Simulation summary

amorphous SiO2 with 4.1 OH/nm², reaction O-H* + O-Mn(C5H5)* → (O)2Mn* + CpH (later ligand exchange; following O-H* + MnCp2 → O-Mn(C5H5)* + CpH; the grafted Mn is bonded to one O and one OH of the surface), A = 1.45 nm² per surface cell by transition-state theory on r2SCAN+rVV10 (remark: this method missed its lab check on barriers; one patch of a glass that a learned potential made; the products lie above the transition state) => log10 k (k in s⁻¹) at 100 °C 6.2, log10 k (k in s⁻¹) at 200 °C 7.5, log10 k (k in s⁻¹) at 300 °C 8.4, log10 k (k in s⁻¹) at 400 °C 9.0